- monoclinic MnHg8P14S (Cm, No. 8): r2SCAN+rVV10 mass density 6.79 g/cm^3, signed distance to the hull of all other phases (positive above) 135 meV/atom, energy of cohesion 2.55 eV/atom, N(EF) 0.08 per eV per atom
- MoS8 (P-1): r2SCAN+D4 mass density 2.96 g/cm^3, signed distance to the hull of all other phases (positive above) 38 meV/atom